* wurtzite AlN in P63mc, Ir on Al's site, charge +1, spin 1/2, about C1 symmetry: r²SCAN on HSE06 geometries combined contribution of all aluminum atoms to the net spin magnetisation 0.07 electrons, combined contribution of all iridium atoms to the net spin magnetisation 0.55 electrons, combined contribution of all nitrogen atoms to the net spin magnetisation 0.38 electrons
* theta-Al$_2$O$_3$, Si–Si complex (Si$_\text{Al}$–Si$_\text{Al}$), +1 charge state, S = 1/2, on a 4-fold coordinated Al site (mean Al–O distance 1.77 Å) and a 4-fold one (mean Al–O distance 1.77 Å), near-Cs symmetry: HSE06 (remark: this charge is never the stable one) combined contribution of all aluminum atoms to the net spin magnetisation 0.05 electrons, combined contribution of all oxygen atoms to the net spin magnetisation 0.42 electrons, combined contribution of all silicon atoms to the net spin magnetisation 0.53 electrons